TiNiSb (F-43m) | LAK | average DOS within approximately ±0.2 eV of the Fermi level: 0.919 states/eV per atom | average Fermi velocity: 2.809 10⁵ m/s